[HSE06] Hf4N2Si [Cmcm]: average DOS within approximately ±0.4 eV of the Fermi level = 0.292 states/eV per atom
[r²SCAN] IrNiSrZn [R3m]: average DOS within approximately ±0.4 eV of the Fermi level = 0.604 states/eV per atom